DFT results

[HSE06] orthorhombic Ba₅Nb₂O₁₀ in Cmc2₁: theoretical smallest direct gap = 4.41 eV, theoretical band gap with SOC = 4.35 eV, crystal density = 5.86 g/cm^3, energy above the lowest-energy combination of other phases = 24 meV per atom
[r2SCAN+U] orthorhombic TaNb₈Mo₇O₃₂ in Fmmm: formation energy from the elements = -2.63 eV/atom
[r2SCAN+rVV10] tetragonal CdIn₂SiAs₄ in I4̄2m: shear modulus G = 31 GPa, Young's modulus = 80 GPa
[r2SCAN+rVV10] rhombohedral Ga₂Se₃ (digallium triselenide) in R3̄m: formation energy from the elements = -0.53 eV/atom [experiment: Ga2Se3 (phase not stated): formation enthalpy = -405.85 kJ/mol (298 K)]